AlNb2Ru4Ti in R-3m (+2% (0001) biaxial strain) was studied in optB88-vdW, where its density of states within about 0.2 eV of the Fermi level equals 0.542 states/eV per atom.
Within revTPSS, CrSi6V2 in C222 (+3% (100) biaxial strain) is found to have a density of states within about 0.2 eV of the Fermi level of 0.631 states/eV per atom.
Within TPSS, L21 GaMnNi2 is found to have a density of states within about 0.2 eV of the Fermi level of 0.676 states/eV per atom, a mean Fermi velocity of 4.246 10⁵ m/s, a spin polarisation near the Fermi level of -34.63 % and a largest spin moment on one atom of 3.404 μB. In the lab, it shows an ordered moment of 3.86 μB (L2_1, for Mn).
S3Se3Sn2Ta in P3m1 (fixed TaPt2S3Se3 cell) was studied in r²SCAN+rVV10, where its density of states within about 0.2 eV of the Fermi level equals 0.218 states/eV per atom.
AlIn3O in Pm-3m was studied in r²SCAN, where its density of states within about 0.2 eV of the Fermi level equals 0.535 states/eV per atom.
Within optPBE-vdW, HfN4ScTi2 in P2/m is found to have a density of states within about 0.2 eV of the Fermi level of 0.389 states/eV per atom.
nickel digermanide in C2/m (uniaxially strained by +3% along [100]) was studied in PBEsol, where its density of states within about 0.2 eV of the Fermi level equals 0.373 states/eV per atom, its energy relative to the unstrained cell equals 5.546 meV/atom and its uniaxial stress, positive in tension equals 3.814 GPa.
Mo5Ti3 in Imm2 was studied in PBEsol, where its density of states within about 0.2 eV of the Fermi level equals 1.110 states/eV per atom.
Within r²SCAN, CaGa2La2Ni4 in C2/m is found to have a density of states within about 0.2 eV of the Fermi level of 0.595 states/eV per atom.
Within HSE06, AlIn2N2P in P3m1 is found to have a density of states within about 0.2 eV of the Fermi level of 0.072 states/eV per atom.
Co2NiRu5 in R-3m was studied in r²SCAN, where its density of states within about 0.2 eV of the Fermi level equals 1.054 states/eV per atom, its spin polarisation near the Fermi level equals -7.39 % and its largest spin moment on one atom equals 2.130 μB.
Ag5In4 in Immm (on the lattice of Ag5Al4) was studied in r²SCAN, where its density of states within about 0.2 eV of the Fermi level equals 0.313 states/eV per atom.